r²SCAN gives chalcocyanite (CuSO4) an E_f of -1.2 eV/atom. In the lab, it shows a formation enthalpy of -184 kcal/mol (298 K, anhydrous crystalline).
r²SCAN gives ZrSi [Fm-3m] an E_f of -0.7 eV/atom. Experiment gives ZrSi (FeB type, Pnma) a formation enthalpy of -37 kcal/mol (298 K).
r2SCAN+rVV10 predicts that Zr5Te4 [I4/m] has an E_f of -1.0 eV/atom.
r2SCANh gives Al24Sc7BiN32 [Cmm2] an E_f of -1.5 eV/atom.
r²SCAN gives Ta2SrO6 [Imma] an E_f of -3.1 eV/atom.
r²SCAN gives BiGd2N [P4/nmm] an E_f of -1.4 eV/atom.
r²SCAN gives In2Ca5Sb6 [Pbam] an E_f of -0.9 eV/atom.
r²SCAN predicts that Nb3B2 [P4/mbm] has an E_f of -0.7 eV/atom.
r²SCAN predicts that Al3Zr2C4 [P6_3/mmc] has an E_f of -0.6 eV/atom.
r2SCAN+rVV10 predicts that Gd3RuO7 [Cmcm] has an E_f of -3.0 eV/atom.
HSE predicts that Sr2TiO4 [Pbam] has an E_f of -3.0 eV/atom. In the lab, Sr2TiO4 (I4/mmm) shows a formation enthalpy of -2287.4 kJ/mol, or -3.3868 eV/atom (298 K).
r²SCAN gives Bi2Pd3Ca [C2/m] an E_f of -0.5 eV/atom.
HSEsol predicts that Hg16Be16Te31Se [C2] has an E_f of -0.4 eV/atom.
r²SCAN predicts that ScAsS [Pnma] has an E_f of -1.5 eV/atom.
r²SCAN gives HfTi2N [P63/mmc] an E_f of -1.0 eV/atom.
r²SCAN gives Co2Fe [P4/mmm] an E_f of -0.1 eV/atom.
HSE gives CuAu-type GaCuSe2 an E_f of -0.6 eV/atom. Measurements on GaCuSe2 (I-42d) find a formation enthalpy of -316.6 kJ/mol.
B3LYP gives W8Ba7RbO32 [P1] an E_f of -2.8 eV/atom.
r²SCAN predicts that Sc4P3Te [R-3m] has an E_f of -1.6 eV/atom.
r²SCAN gives Al2Ca4Si2O11 [C2] an E_f of -3.3 eV/atom.
r²SCAN predicts that Ti8BiO7 [Cmmm] has an E_f of -2.5 eV/atom.
r²SCAN gives Ta3Sb [Pm-3n] an E_f of -0.2 eV/atom.
r2SCAN+U gives FeRbF3 [Cmmm] an E_f of -2.8 eV/atom.
r²SCAN gives Ga3Fe5Ge2 [C2/m] an E_f of 0.1 eV/atom.
r2SCAN+rVV10 gives Sn3GeTe4 [Pm-3m] an E_f of -0.2 eV/atom.
r²SCAN gives Cu2Tb3Ge4 [C2/m] an E_f of -0.8 eV/atom.
r²SCAN predicts that GaSrSbO5 [P-1] (without spin polarization) has an E_f of -2.3 eV/atom.
OFR2 predicts that Cu4Ge [I4/m] has an E_f of 0.0 eV/atom.
HSE gives ordered In0.25Al0.75P [P-43m] an E_f of -0.6 eV/atom.
r²SCAN predicts that InTlLa2 [P4/mmm] has an E_f of -0.6 eV/atom.
r²SCAN gives Cr18V18Ge18C17 [P-3m1] (without spin polarization) an E_f of -0.2 eV/atom.
r²SCAN gives Ti2ZrO [P1] (without spin polarization) an E_f of -1.5 eV/atom.